Simulation summary

Formula; Space group; System; Functional; Remark; Result
Ba2Pt2ZnCd; No. 12; -; DFT-r2SCAN; -; heat of formation -0.70 eV/atom
CsCl2; No. 12; lattice parameters set to CsBr2 values; PBE0; -; calculated minimum direct energy gap 5.003 eV
Al3P2As; No. 8; -; r2SCAN+SOC; -; calculated band gap E_g 1.71 eV
ZrSHCl; No. 160; uniaxially strained by +1.2% along [1-100]; HSE06+D3(BJ); -; mean atomic volume 16.2 Å^3/atom
NbRuIrMo; No. 47; -; DFT-PBEsol; without LO-TO splitting; top zone-centre optical mode 242 cm-1
Mg6NiPtPd4; No. 139; -; optB86b-vdW; -; mean atomic volume 15.4 Å^3/atom
CsRbHCl; No. 160; -; DFT-r2SCAN; -; ε_s 6.5
Zr3Sc3Ru2Pd4; No. 139; -; SevenNet-l3i5 (machine-learned potential); without LO-TO splitting; top zone-centre optical mode 233 cm-1
NaAgBr2; No. 166; -; DFT-HSE06; -; calculated minimum direct energy gap 3.653 eV
La4PAsSb2; No. 10; uniaxially strained by +1% along [001]; DFT-r2SCAN; -; "electronic DOS in a window of about ±0.2 eV centered on the Fermi energy 0.074 states/eV per atom; strain-induced change in total energy 0.817 meV atom⁻¹; uniaxial stress (tension positive) 0.822 GPa"
Ca2Y2AgAuSe2Te4; No. 38; -; SevenNet-0 (machine-learned potential); -; heat of formation -1.26 eV/atom
lithium thioantimonate (Li3SbS4); No. 121; -; DFT-r2SCAN; -; "mass per unit volume 2.579 g/cc; average nearest-neighbour interatomic distance 2.385 Å; lattice parameter a 5.654 Å; unit-cell edge length c 10.91 Å; average distance from Li to its 4 nearest neighbors 2.445 Å"
InGaAl4N3P3; Cm; -; DFT-PBEsol; -; calculated band gap E_g 0.18 eV
TiV2Au; F-43m; -; DFT-HSE06; -; calculated band gap E_g 0.00 eV
HgBe3S2Se2; No. 25; under biaxial strain of -0.8% in the (001) plane; DFT-PBEsol; -; "lowest Γ-point phonon frequency excluding acoustic modes (imaginary reported as negative) 30.54 cm-1; mean electronic dielectric constant ε_∞ 7.074; long-wavelength index of refraction (isotropic average) 2.660"
ordered Zr0.75Ti0.25O2; No. 215; -; DFT-r2SCAN; -; "lattice parameter a 5.078 Å; mass per unit volume 5.702 g/cc; average nearest-neighbour interatomic distance 2.000 Å; shortest O–X distance (X in the first shell) 1.857 Å; largest O–ligand distance in the first coordination shell 2.102 Å"
TiVSn2O8; No. 71; -; r2SCAN+D3(BJ)-ATM; doubtful; m_e* 4.32 m_0
Ta4GaSiN2; No. 187; -; PET-OMat-S (machine-learned potential); -; mean atomic volume 13.7 Å^3/atom
InAl2PAs2; No. 44; at 2 GPa; DFT-r2SCAN; -; mean atomic volume 23.1 Å^3/atom
ZrMoN2; P-6; -; DFT-HSE06; doubtful: it includes the strain energy of another functional's geometry; heat of formation -1.06 eV/atom
ordered Ga0.5Al0.5P; No. 25; -; DFT-PBEsol; -; mean atomic volume 20.3 Å^3/atom
AgAuAl2Se4; No. 82; -; HISS+SOC; -; mean atomic volume 24.2 Å^3/atom
Sc4Au4SnGe3; No. 215; -; DFT-r2SCAN; -; mean atomic volume 20.8 Å^3/atom
WRe2S5Te; Cm; -; DFT (LDA); -; calculated band gap E_g 0.00 eV
ordered Ta0.5Nb0.5B2; No. 47; (1,1) superlattice; DFT-PBEsol; -; heat of formation -0.76 eV/atom
KBa2SbO; P4/mmm; -; MACE-MPA-0+D3(BJ) (machine-learned potential); -; heat of formation -1.58 eV/atom
magnesium gallium selenide (MgGa2Se4); No. 121; -; PET-OMat-S (machine-learned potential); -; heat of formation -0.77 eV/atom
ordered CdS0.25Se0.75; No. 8; -; DFT-PBEsol; -; heat of formation -0.58 eV/atom
Ti4RhAu; No. 123; -; MACE-MPA-0 (machine-learned potential); -; "C44 92.79 GPa; Poisson's ratio (Hill) 0.323; polycrystalline P-wave velocity 5.464 km/s; polycrystalline shear wave velocity 2.794 km/s; elastic-constant Debye temperature T_D 367.9 K"
AgAu2Al; No. 8; -; r2SCAN+SOC; -; calculated band gap E_g 0.00 eV
CaNi4SiP2; P4/mmm; -; DFT (LDA); -; calculated band gap E_g 0.00 eV
NaLi3H4Se4; No. 5; -; PET-MAD-S 1.6+D3(BJ) (machine-learned potential); -; mean atomic volume 18.8 Å^3/atom